We ran DFT (r2SCAN) on TaAg2LiSe4 (P-42m, no. 111) (remark: without LO-TO splitting) and found that its highest zone-center phonon is 393 cm-1. We ran HSEsol on NiLiC2O6 (R-3, no. 148) and found that its magnetic moment is 0.10 μB/atom.